First-principles data

When Ga2O3 in Pbcn (-2% uniaxial strain along [001]) is calculated with DFT-HSE06, the longest O–neighbour distance in the first coordination sphere is 2.167 Å and the average Poisson strain is 0.617 %.
We ran DFT-r2SCAN on tetragonal As1 O5 Ta1 in No. 129 (-3.6% uniaxial strain along [110], other dimensions held) (remark: doubtful: two programs disagree under PBEsol) and found that its longest O–neighbour distance in the first coordination sphere is 2.134 Å.